Calculated properties

Within r2SCAN+rVV10, the reaction Zn-O + H2O → Zn-OH + H-O of one molecule with one Zn-O bond in InGaZnO₄ in the amorphous state (at one 2.06 Å bond picked as typical, with the attacked Zn bonded to 5 O, and the leaving O to 1 Ga, 1 Zn and 2 In at angles of 95°, 104° and 125° to the bond, before the molecule comes) (remark: a learned potential made the glass) is found to have an attacked-Zn Bader charge of 1.34 e and a Bader effective charge of the departing O atom of -1.28 e.
The reaction Zn-O + H2O → Zn-OH + H-O of one molecule with one Zn-O bond in Zn₂SiO₄ in the amorphous state (at one 1.9 Å bond picked as typical, with the attacked Zn bonded to 4 O, and the leaving O to 1 Si and 2 Zn at angles of 113° and 119° to the bond, with the molecule beside it, before it reacts) was studied in r2SCAN+rVV10 (remark: a learned potential made the glass; other bonds change too), where its attacked-Zn Bader charge equals 1.32 e, its Bader effective charge of the departing O atom equals -1.47 e, its net Bader charge on the reacting molecule's O equals -1.32 e and its QTAIM charge of the transferred H atom equals 0.66 e.